AgNi₂Te₃ (P3̄m1) by TM → mean density of states in a window of roughly ±0.4 eV centred on E_F 0.347 states/eV per atom
Mg2NiCu3 (R-3m) by HSE03 → mean density of states in a window of roughly ±0.4 eV centred on E_F 0.290 states/eV per atom
Al₂Mg₆Sr (P4/mmm), potassium at the strontium position (K_Sr), 1/4 substitution by r2SCAN → mean density of states in a window of roughly ±0.4 eV centred on E_F 0.384 states/eV per atom
Sn₂TaTi₃ (P3̄m1) by optB88-vdW → mean density of states in a window of roughly ±0.4 eV centred on E_F 0.854 states/eV per atom
Zr6CuBi2 (P31m), Sb substituting for Bi, 1 in 6 by HSE06 → mean density of states in a window of roughly ±0.4 eV centred on E_F 0.587 states/eV per atom
Rh2NiInC (P4/mmm) by r²SCAN+rVV10 → mean density of states in a window of roughly ±0.4 eV centred on E_F 0.556 states/eV per atom
MoP₂ (Cmc2₁), bromine at the phosphorus position (Br_P) (4-fold site), 1/24 substitution by PBEsol → mean density of states in a window of roughly ±0.4 eV centred on E_F 0.223 states/eV per atom
Ag₃Au (I4/mmm) by TPSS (remark: doubtful) → mean density of states in a window of roughly ±0.4 eV centred on E_F 0.269 states/eV per atom
Al₃Fe₈Sc (P3m1) by r²SCAN+rVV10 → mean density of states in a window of roughly ±0.4 eV centred on E_F 0.673 states/eV per atom, spin polarization P close to the Fermi level -29.42 %, maximum local spin moment 2.524 μB
SnSi₅CGe₅ (Pmm2), neutral carbon-on-tin antisite (C_Sn), periodic cell with 48 atoms by r2SCAN → mean density of states in a window of roughly ±0.4 eV centred on E_F 0.078 states/eV per atom
Pd₆FeW (P4/mmm), manganese at the iron position (Mn_Fe), 1/4 substitution by HSE06 (remark: doubtful: the cells may be in different spin or electronic states, so their differences needn't come from the stated change) → mean density of states in a window of roughly ±0.4 eV centred on E_F 0.277 states/eV per atom, spin polarization P close to the Fermi level 18.54 %
Ag₃Pt₃Te₈ (R3̄m) by LDA → mean density of states in a window of roughly ±0.4 eV centred on E_F 0.539 states/eV per atom